Calculated properties

Compound & Case & Functional & Remark & Quadrupole coupling C_Q of ¹⁷O [MHz] \\
\hline
a-In2O3 & O atom (bonded to 4 In; 3.92 Å from the defect) at interstitial H (charge -1; as a hydroxyl; nearest metals In at 2.6 Å, In at 2.7 Å, In at 2.7 Å, In at 2.9 Å and In at 3.5 Å) & LAK on r2SCAN geometries & such values missed their lab check; a learned potential made the glass; it may ionize in a larger cell; metals trap two of the electrons, and in HSE06 such forms are almost never as stable as charge +1; includes a lasting rearrangement of the glass & 2.97 \\